HSE06 on r²SCAN geometries run on a-InGaZnO4 (low density, 5.53 g/cc), O atom (bonded to 2 In and 1 Ga; 3.88 Å from the defect) at two interstitial H from a split H2 (charge 0; as one H on metal and a hydroxyl; the metals nearest to either H are Zn at 1.7 Å, Zn at 1.7 Å, Zn at 2.3 Å, Ga at 2.4 Å and Ga at 2.6 Å) (remark: such values missed their lab check; a learned potential made the glass) finished: ¹⁷O C_Q = 6.11 MHz
HSE06 on r²SCAN geometries run on amorphous phase of In-Ga-Zn-O with 10:1:1 cation stoichiometry, O atom (bonded to 3 In and 1 Zn; 3.86 Å from the defect) at interstitial H (charge +1; as a hydroxyl; nearest metals Zn at 2.5 Å, In at 2.7 Å, In at 2.8 Å, In at 2.8 Å and In at 3.4 Å) (remark: such values missed their lab check; a learned potential made the glass) finished: ¹⁷O C_Q = 4.49 MHz